Calculated properties

| Formula | Space group | Theory | Computed Eg [eV] |
|---|---|---|---|
| CaIn(PO4)2 | No. 12 | DFT-HSE06 | 0.00 |
| RbLiNbBr6 | No. 163 | r2SCAN+rVV10 | 0.48 |
| C13H8AgF3N4O3S2 | P-1 | DFT-HSE06 | 2.83 |
| BeSnSb2 | No. 122 | r2SCAN+rVV10 | 0.23 |